DFT results

Formula	Space group	System	Theory	Remark	Result
zincite (ZnO)	-	N incorporated on the O sublattice (NO), charge +1, spin 1, about C1 symmetry, nucleus: Zn with 3 O at 1.92 Å and 1 N at 2.19 Å, 2.19 Å from the atom with the most spin, mean of 2 alike	PBEsol on HSE06 geometries	this charge is never the stable one	quadrupole coupling eQVzz/h of ⁶⁷Zn 38.9 MHz; net spin on the atom (in its Voronoi cell) 0.061 electrons
alpha-quartz SiO2	P3221	B on Si's site next to interstitial Cu, in its lowest form at each charge	DFT (r2SCAN)	not checked against measurements	lowest principal value of the elastic dipole (positive if it expands the crystal) (charge 0) -3.0 eV; middle principal value of the elastic dipole (positive if it expands the crystal) (charge 0) -2.2 eV; highest principal value of the elastic dipole (positive if it expands the crystal) (charge 0) 2.0 eV